First-principles data

* reaction Ta((CH3)3CN)(N(CH3)2)3* → Ta(CH3C(CH2)(CH3)N)(N(CH3)2)3* + H* on Al-terminated Al3Ta(110): rev-vdW-DF2 stretched C-H bond length in the TS geometry (bond breaking) 1.56 Å, rigid-slab imaginary frequency at the first-order saddle point, given as a positive number 1396 cm^-1, net QTAIM charge on the adsorbate in the transition state -2.18 e, change in forward activation energy on including zero-point energy -0.19 eV